amorphous In-Ga-Zn-O (In:Ga:Zn = 1:2:1), O atom (of a hydroxyl; neighbours Ga at 1.93 Å (which has 5 O), Ga at 1.93 Å (4 O); H at 0.970 Å; 0.97 Å from the defect) at interstitial H (charge +1; as a hydroxyl; nearest metals Ga at 2.5 Å, Ga at 2.5 Å, Zn at 2.9 Å, In at 3.0 Å and In at 4.0 Å) by HSE06 on r2SCAN geometries (remark: such values missed their lab check; a learned potential made the glass; includes a lasting rearrangement of the glass) → ¹⁷O quadrupolar coupling constant C_Q 7.69 MHz, EFG tensor asymmetry 0.77
amorphous indium gallium oxide with an atomic In:Ga ratio of 3:1, O atom (of a hydroxyl; neighbours In at 2.23 Å (which has 6 O), In at 2.24 Å (5 O), In at 2.35 Å (6 O); H at 1.027 Å; 1.03 Å from the defect) at interstitial H (charge -1; as a hydroxyl; nearest metals In at 2.3 Å, In at 2.4 Å, In at 2.7 Å, In at 2.9 Å and In at 2.9 Å) by LAK on r2SCAN geometries (remark: such values missed their lab check; a learned potential made the glass; metals trap two of the electrons, and in HSE06 such forms are almost never as stable as charge +1) → ¹⁷O quadrupolar coupling constant C_Q -3.46 MHz, EFG tensor asymmetry 0.30
amorphous In-Ga-Zn oxide (In:Ga:Zn = 4:1:1), O atom (bonded to 2 In, 1 Ga and 1 Zn; 2.66 Å from the defect) at interstitial H (charge +1; as a hydroxyl; nearest metals Zn at 2.4 Å, Zn at 2.5 Å, In at 2.6 Å, Ga at 2.6 Å and Ga at 2.8 Å) by DFT (r2SCAN) (remark: such values missed their lab check; a learned potential made the glass) → ¹⁷O quadrupolar coupling constant C_Q 2.57 MHz, EFG tensor asymmetry 0.60
amorphous indium gallium oxide with an atomic In:Ga ratio of 1:5, O atom (bonded to 4 Ga; 3.93 Å from the defect) at interstitial H (charge -1; as a hydroxyl; nearest metals Ga at 2.2 Å, Ga at 2.4 Å, In at 2.7 Å, In at 3.0 Å and Ga at 3.2 Å) by LAK on r2SCAN geometries (remark: such values missed their lab check; a learned potential made the glass; metals trap two of the electrons, and in HSE06 such forms are almost never as stable as charge +1; includes a lasting rearrangement of the glass) → ¹⁷O quadrupolar coupling constant C_Q 2.55 MHz
amorphous In-Ga-Zn-O (In:Ga:Zn = 2:1:3), O atom (bonded to 2 In, 1 Ga and 1 Zn; to 1 In, 1 Ga and 1 Zn without the defect; 2.62 Å from the defect) at interstitial H (charge -1; as H on metal; nearest metals Zn at 1.9 Å, In at 1.9 Å, Zn at 2.1 Å, Zn at 2.2 Å and In at 3.4 Å) by DFT (r2SCAN) (remark: such values missed their lab check; a learned potential made the glass; usually not the lowest form at this charge; includes a lasting rearrangement of the glass) → ¹⁷O quadrupolar coupling constant C_Q 3.47 MHz, EFG tensor asymmetry 0.53
amorphous In-Ga-Zn-O (In:Ga:Zn = 1:4:1), O atom (bonded to 1 In and 2 Ga; 2.91 Å from the defect) at an O vacancy (charge 0; the missing O was bonded to 1 In, 2 Ga and 1 Zn; nearest metals Ga at 1.5 Å, Zn at 1.8 Å, In at 2.3 Å, Ga at 2.8 Å and Zn at 3.1 Å) by HSE06 on r2SCAN geometries (remark: such values missed their lab check; a learned potential made the glass; the sign means little, as η is near 1) → ¹⁷O quadrupolar coupling constant C_Q 6.13 MHz
amorphous In-Ga-Zn-O (In:Ga:Zn = 2:3:1), O atom (bonded to 1 Ga and 2 Zn; 2.96 Å from the defect) at an O vacancy (charge 0; the missing O was bonded to 2 In and 1 Ga; nearest metals Ga at 1.5 Å, In at 1.7 Å, In at 2.5 Å, Ga at 2.8 Å and Zn at 3.1 Å) by LAK on r2SCAN geometries (remark: such values missed their lab check; a learned potential made the glass) → ¹⁷O quadrupolar coupling constant C_Q 5.26 MHz
amorphous Ga-Zn oxide (Ga:Zn = 5:1), O atom (bonded to 3 Ga; 3.02 Å from the defect) (the higher in coupling of 2 such) at an O vacancy with one H 2.0 Å away (charge -1; as H on metal; the missing O was bonded to 3 Ga; the metals nearest to the vacant site are Ga at 1.2 Å, Ga at 1.5 Å, Ga at 2.9 Å, Ga at 3.3 Å and Ga at 3.5 Å) by DFT (r2SCAN) (remark: such values missed their lab check; a learned potential made the glass; metals trap two of the electrons; includes a lasting rearrangement of the glass) → ¹⁷O quadrupolar coupling constant C_Q 6.11 MHz, EFG tensor asymmetry 0.15
amorphous In-Zn oxide (In:Zn = 1:2), O atom (neighbours Zn at 2.07 Å (which has 4 O), Zn at 2.12 Å (4 O), In at 2.16 Å (5 O), In at 2.20 Å (5 O); 3.0 Å from the defect) at an O vacancy holding one H (charge +1; as H on metal; the missing O was bonded to 1 In and 3 Zn; nearest metals Zn at 1.9 Å, Zn at 2.0 Å, In at 2.3 Å, Zn at 2.6 Å and Zn at 3.4 Å) by HSE06 on r2SCAN geometries (remark: such values missed their lab check; a learned potential made the glass) → ¹⁷O quadrupolar coupling constant C_Q -3.16 MHz, EFG tensor asymmetry 0.42
amorphous In-Ga-Zn-O (In:Ga:Zn = 1:1:2), O atom (neighbours Zn at 1.91 Å (which has 4 O), Zn at 1.96 Å (5 O), Zn at 2.03 Å (4 O), Zn at 2.05 Å (4 O); 2.58 Å from the defect) at interstitial H (charge -1; as H on metal; nearest metals Zn at 1.8 Å, Zn at 1.8 Å, Zn at 2.5 Å, Zn at 2.7 Å and In at 3.0 Å) by LAK on r2SCAN geometries (remark: such values missed their lab check; a learned potential made the glass; usually not the lowest form at this charge; the sign means little, as η is near 1) → ¹⁷O quadrupolar coupling constant C_Q 1.70 MHz, EFG tensor asymmetry 1
amorphous gallium zinc oxide with an atomic Ga:Zn ratio of 2:1, O atom (bonded to 2 Ga and 1 Zn; 3.00 Å from the defect) at an O vacancy (charge 0; the missing O was bonded to 2 Ga and 1 Zn; nearest metals Ga at 1.5 Å, Ga at 1.5 Å, Zn at 2.3 Å, Ga at 2.9 Å and Ga at 3.3 Å) by HSE06 on r2SCAN geometries (remark: such values missed their lab check; a learned potential made the glass) → ¹⁷O quadrupolar coupling constant C_Q 5.10 MHz
amorphous In-Ga-Zn-O (In:Ga:Zn = 2:1:1), O atom (bonded to 4 In; 3.34 Å from the defect) at an O vacancy (charge 0; the missing O was bonded to 1 In, 2 Ga and 1 Zn; nearest metals Ga at 1.6 Å, Ga at 1.6 Å, In at 2.2 Å, Zn at 2.4 Å and In at 3.7 Å) by HSE06 on r2SCAN geometries (remark: such values missed their lab check; a learned potential made the glass; the sign means little, as η is near 1) → ¹⁷O quadrupolar coupling constant C_Q 2.13 MHz
amorphous In-Ga-Zn-O (In:Ga:Zn = 3:2:1), O atom (bonded to 2 In and 1 Zn; to 2 In and 2 Zn without the defect; 2.84 Å from the defect) at interstitial H (charge +1; as a hydroxyl; nearest metals Ga at 2.4 Å, Zn at 2.4 Å, Zn at 2.6 Å, In at 2.6 Å and In at 2.7 Å) by HSE06 on r2SCAN geometries (remark: such values missed their lab check; a learned potential made the glass) → ¹⁷O quadrupolar coupling constant C_Q 5.12 MHz
amorphous indium zinc oxide with an atomic In:Zn ratio of 2:1, O atom (bonded to 1 In and 3 Zn at 1.93 to 2.24 Å), pristine structure from quench run 6 by DFT (r2SCAN) (remark: such values missed their lab check; a learned potential made the glass) → ¹⁷O quadrupolar coupling constant C_Q 1.22 MHz, EFG tensor asymmetry 0.44
amorphous gallium zinc oxide with an atomic Ga:Zn ratio of 1:1, O atom (bonded to 2 Ga and 1 Zn; 2.78 Å from the defect) at interstitial H (charge +1; as a hydroxyl; nearest metals Ga at 2.4 Å, Zn at 2.4 Å, Ga at 2.7 Å, Ga at 2.7 Å and Zn at 2.9 Å) by LAK on r2SCAN geometries (remark: such values missed their lab check; a learned potential made the glass; includes a lasting rearrangement of the glass) → ¹⁷O quadrupolar coupling constant C_Q 5.46 MHz
amorphous indium zinc oxide with an atomic In:Zn ratio of 5:1, O atom (bonded to 2 In and 1 Zn; 1.56 Å from the defect) at interstitial H (charge -1; as a hydroxyl; nearest metals Zn at 2.3 Å, Zn at 2.6 Å, In at 2.7 Å, In at 2.7 Å and In at 3.0 Å) by HSE06 on r2SCAN geometries (remark: such values missed their lab check; a learned potential made the glass; it may ionize in a larger cell; metals trap two of the electrons, and in HSE06 such forms are almost never as stable as charge +1; includes a lasting rearrangement of the glass; the sign means little, as η is near 1) → ¹⁷O quadrupolar coupling constant C_Q 3.74 MHz
amorphous gallium zinc oxide with an atomic Ga:Zn ratio of 1:2, O atom (bonded to 1 Ga and 3 Zn at 1.84 to 2.13 Å), pristine structure from quench run 6 by DFT (r2SCAN) (remark: such values missed their lab check; a learned potential made the glass; the sign means little, as η is near 1) → ¹⁷O quadrupolar coupling constant C_Q 2.19 MHz, EFG tensor asymmetry 0.90
amorphous In-Ga-Zn-O (In:Ga:Zn = 1:3:6), O atom (bonded to 2 Ga and 1 Zn; 2.84 Å from the defect) at interstitial H (charge -1; as H on metal; nearest metals Zn at 1.6 Å, In at 2.2 Å, Zn at 2.6 Å, Ga at 2.7 Å and Ga at 3.1 Å) by DFT (r2SCAN) (remark: such values missed their lab check; a learned potential made the glass; usually not the lowest form at this charge; includes a lasting rearrangement of the glass) → ¹⁷O quadrupolar coupling constant C_Q 5.63 MHz, EFG tensor asymmetry 0.76
a-InGaZnO4 at a low density of 4.75 g/cm³, O atom (bonded to 2 In and 2 Zn; 3.32 Å from the defect) at an O vacancy (charge +2; the missing O was bonded to 3 In and 1 Ga; nearest metals In at 2.0 Å, In at 2.2 Å, Ga at 2.4 Å, In at 2.8 Å and Zn at 3.6 Å) by HSE06 on r2SCAN geometries (remark: such values missed their lab check; a learned potential made the glass; includes a lasting rearrangement of the glass) → ¹⁷O quadrupolar coupling constant C_Q -1.58 MHz
amorphous In-Ga-Zn-O (In:Ga:Zn = 2:1:2), O atom (of a hydroxyl; neighbours Zn at 2.07 Å (which has 3 O), In at 2.24 Å (6 O), Zn at 2.25 Å (5 O); H at 0.966 Å; 0.97 Å from the defect) at interstitial H (charge -1; as a hydroxyl; nearest metals Zn at 2.6 Å, Zn at 2.7 Å, In at 2.7 Å, Ga at 3.0 Å and Zn at 3.2 Å) by HSE06 on r2SCAN geometries (remark: such values missed their lab check; a learned potential made the glass; it may ionize in a larger cell; metals trap two of the electrons, and in HSE06 such forms are almost never as stable as charge +1; includes a lasting rearrangement of the glass) → ¹⁷O quadrupolar coupling constant C_Q -6.96 MHz, EFG tensor asymmetry 0.66
amorphous indium gallium oxide with an atomic In:Ga ratio of 1:1, O atom (bonded to 3 In and 1 Ga; 3.17 Å from the defect) at an O vacancy holding one H (charge +1; as H on metal; the missing O was bonded to 2 In and 2 Ga; nearest metals Ga at 1.6 Å, In at 2.2 Å, In at 2.3 Å, Ga at 2.6 Å and Ga at 3.6 Å) by LAK on r2SCAN geometries (remark: such values missed their lab check; a learned potential made the glass) → ¹⁷O quadrupolar coupling constant C_Q 1.73 MHz
amorphous In-Ga oxide (In:Ga = 2:1), O atom (bonded to 2 In and 1 Ga; 3.72 Å from the defect) at an O vacancy holding one H (charge -1; as H on metal; the missing O was bonded to 2 In and 2 Ga; nearest metals In at 1.9 Å, Ga at 1.9 Å, Ga at 2.1 Å, In at 2.6 Å and Ga at 3.5 Å) by LAK on r2SCAN geometries (remark: such values missed their lab check; a learned potential made the glass; metals trap two of the electrons, and in HSE06 such forms are almost never as stable as charge +1) → ¹⁷O quadrupolar coupling constant C_Q 4.39 MHz
amorphous In-Ga-Zn oxide (In:Ga:Zn = 5:1:6), O atom (bonded to 2 In and 2 Zn; 3.11 Å from the defect) at an O vacancy (charge 0; the missing O was bonded to 2 In and 2 Zn; nearest metals In at 1.8 Å, In at 1.9 Å, Zn at 2.0 Å, Zn at 2.6 Å and Ga at 3.7 Å) by HSE06 on r2SCAN geometries (remark: such values missed their lab check; a learned potential made the glass) → ¹⁷O quadrupolar coupling constant C_Q 2.35 MHz
amorphous indium gallium oxide with an atomic In:Ga ratio of 1:2, O atom (bonded to 1 In and 2 Ga; 3.44 Å from the defect) at interstitial H (charge +1; as a hydroxyl; nearest metals Ga at 2.4 Å, Ga at 2.4 Å, Ga at 3.0 Å, Ga at 3.1 Å and In at 3.4 Å) by HSE06 on r2SCAN geometries (remark: such values missed their lab check; a learned potential made the glass) → ¹⁷O quadrupolar coupling constant C_Q -5.26 MHz
amorphous In-Ga-Zn-O (In:Ga:Zn = 1:3:2), O atom (bonded to 2 Ga and 1 Zn; 3.06 Å from the defect) at interstitial H (charge -1; as H on metal; nearest metals Ga at 1.6 Å, Zn at 2.3 Å, Zn at 2.4 Å, Ga at 2.7 Å and Zn at 3.1 Å) by DFT (r2SCAN) (remark: such values missed their lab check; a learned potential made the glass; usually not the lowest form at this charge; the sign means little, as η is near 1) → ¹⁷O quadrupolar coupling constant C_Q 4.43 MHz, EFG tensor asymmetry 0.96
amorphous In-Ga-Zn oxide (In:Ga:Zn = 5:1:3), O atom (bonded to 4 In and 1 Zn; 3.08 Å from the defect) at an O vacancy holding one H (charge +1; as H on metal; the missing O was bonded to 2 In and 2 Zn; nearest metals In at 1.9 Å, Zn at 2.0 Å, Zn at 2.4 Å, In at 2.6 Å and Ga at 3.5 Å) by LAK on r2SCAN geometries (remark: such values missed their lab check; a learned potential made the glass) → ¹⁷O quadrupolar coupling constant C_Q -2.22 MHz
am-Ga2O3, O atom (bonded to 3 Ga; to 4 Ga without the defect; 3.39 Å from the defect) at an O vacancy (charge 0; the missing O was bonded to 2 Ga; nearest metals Ga at 1.4 Å, Ga at 1.6 Å, Ga at 2.7 Å, Ga at 3.6 Å and Ga at 3.6 Å) by HSE06 on r2SCAN geometries (remark: such values missed their lab check; a learned potential made the glass) → ¹⁷O quadrupolar coupling constant C_Q 4.74 MHz
amorphous In-Ga-Zn-O (In:Ga:Zn = 1:1:4), O atom (bonded to 2 In and 2 Zn; 2.72 Å from the defect) at an O vacancy (charge +2; the missing O was bonded to 1 In and 2 Zn; nearest metals Zn at 1.9 Å, Zn at 2.2 Å, Zn at 2.6 Å, In at 3.0 Å and In at 3.4 Å) by HSE06 on r2SCAN geometries (remark: such values missed their lab check; a learned potential made the glass) → ¹⁷O quadrupolar coupling constant C_Q 3.06 MHz
amorphous indium zinc oxide with an atomic In:Zn ratio of 1:3, O atom (bonded to 1 In and 3 Zn; 3.32 Å from the defect) at an O vacancy with one H 3.4 Å away (charge -1; as H on metal; the missing O was bonded to 3 In and 1 Zn; the metals nearest to the vacant site are In at 1.7 Å, Zn at 2.0 Å, Zn at 2.2 Å, Zn at 2.7 Å and Zn at 3.0 Å) by DFT (r2SCAN) (remark: such values missed their lab check; a learned potential made the glass; it may ionize in a larger cell; metals trap two of the electrons, and in HSE06 such forms are almost never as stable as charge +1) → ¹⁷O quadrupolar coupling constant C_Q 3.14 MHz, EFG tensor asymmetry 0.85
amorphous In-Zn oxide (In:Zn = 1:5), O atom (bonded to 4 Zn; 2.64 Å from the defect) at an O vacancy with one H 3.5 Å away (charge -1; as H on metal; the missing O was bonded to 1 In and 3 Zn; the metals nearest to the vacant site are In at 1.6 Å, Zn at 1.9 Å, Zn at 2.6 Å, Zn at 2.6 Å and Zn at 3.0 Å) by DFT (r2SCAN) (remark: such values missed their lab check; a learned potential made the glass; metals trap two of the electrons, and in HSE06 such forms are almost never as stable as charge +1; includes a lasting rearrangement of the glass) → ¹⁷O quadrupolar coupling constant C_Q 2.13 MHz, EFG tensor asymmetry 0.77
amorphous gallium zinc oxide with an atomic Ga:Zn ratio of 1:5, O atom (bonded to 4 Zn; 3.70 Å from the defect) at interstitial H (charge -1; as a hydroxyl; nearest metals Zn at 2.3 Å, Zn at 2.3 Å, Zn at 2.4 Å, Zn at 2.4 Å and Zn at 2.5 Å) by HSE06 on r2SCAN geometries (remark: such values missed their lab check; a learned potential made the glass; it may ionize in a larger cell; metals trap two of the electrons, and in HSE06 such forms are almost never as stable as charge +1; includes a lasting rearrangement of the glass) → ¹⁷O quadrupolar coupling constant C_Q -3.65 MHz
amorphous In-Zn oxide (In:Zn = 1:1), O atom (bonded to 3 In at 2.12 to 2.16 Å), defect-free, quenched sample 7 by DFT (r2SCAN) (remark: such values missed their lab check; a learned potential made the glass) → ¹⁷O quadrupolar coupling constant C_Q 4.61 MHz, EFG tensor asymmetry 0.32